Computed values

We ran DFT (PBEsol) on CaZn2Al (R-3m) and found that its lowest optical phonon at the zone centre (negative if imaginary) is 83.58 cm⁻¹, its resistivity from phonons at 300 K (in the basal plane) is 16.30 μΩ cm, its resistivity from phonons at 300 K (along c) is 36.17 μΩ cm, its electron-phonon coupling constant λ is 0.633 and its electrons' mean free path at 300 K is 5.941 nm.
We ran HSE06+D3(BJ) on AuBrCl (#11) and found that its energy of formation is -0.16 eV per atom.
We ran DFT (PBEsol) on Ta$_{4}$CN (#119) (remark: doubtful) and found that its resistivity at 300 K is 100.6 μΩ cm.
When tetragonal copper mercury iodide (uniaxial strain ε = -3% along [001]) is calculated with DFT (PBEsol), the lowest optical phonon at the zone centre (negative if imaginary) is 38.59 cm⁻¹.
When Ga$_{4}$AlP$_{4}$As (#44) is calculated with HSE06 hybrid DFT (remark: doubtful: it includes the strain energy of another functional's geometry), the energy of formation is -0.54 eV per atom.
When In$_{5}$PSb$_{4}$ (#82) is calculated with DFT-LDA, the computed band gap is 0.00 eV.
When Na2Mg2PBi (P4mm) is calculated with PET-MAD-S 1.6 (machine-learned potential), the volume is 24.9 Å³ per atom.
We ran DFT (PBEsol) on the scandium aluminum nitride Sc$_{4}$AlN$_{5}$ (#87) and found that its energy of formation is -1.87 eV per atom.
When Hf$_{3}$ZrIn$_{2}$ intermetallic (#164) is calculated with PET-OMAD-S (machine-learned potential), the energy of formation is -0.21 eV per atom.
We ran DFT (PBEsol) on vanadium diphosphide (VP$_{2}$) (#12) (remark: without LO-TO splitting) and found that its top optical phonon is 462 cm⁻¹.
When strontium aluminum niobate (Sr$_{2}$AlNbO$_{6}$) (#225) is calculated with r2SCAN meta-GGA, the volume is 11.8 Å³ per atom.
We ran DFT (PBEsol) on the cadmium lead arsenide CdPbAs$_{2}$ (#115) (remark: without LO-TO splitting) and found that its top optical phonon is 198 cm⁻¹.